Simulation summary

| Formula | Symmetry | Method | Formation energy [eV/atom] |
|---|---|---|---|
| monoclinic Au<sub>2</sub>BiLuBa<sub>2</sub>Te<sub>6</sub> | No. 12 | PET-OMat-S (machine-learned potential) | -0.9 |